1. Hf3Mo2WN6 (P-62m): GGA-PBE (remark: doubtful: it includes the strain energy of another functional's geometry) ΔE_mix vs. P-6m2 HfWN2 and P-6m2 HfMoN2 -0.574 meV/atom